Computed values

Calculations on an O atom (bonded to 3 In and 1 Zn; 3.19 Å from the defect) at an O vacancy holding one H (charge +1; as H on metal; the missing O was bonded to 1 In, 1 Ga and 1 Zn; nearest metals Zn at 1.9 Å, In at 2.1 Å, Ga at 2.7 Å, Zn at 3.4 Å and Zn at 3.4 Å) in a-InGaZnO4 (low density, 5.53 g/cc) with r2SCAN (remark: not checked against measurements; a learned potential made the glass; includes a lasting rearrangement of the glass; without the cell's charged background, about 0.2 eV higher per unit of positive charge; with the core hole its sign may differ) yield an initial-state contribution to the O 1s binding energy shift from the average over O atoms in the defect-free film of -0.39 eV and an O 1s binding energy shift in the initial-state approximation, relative to the same atom without the defect of -0.12 eV.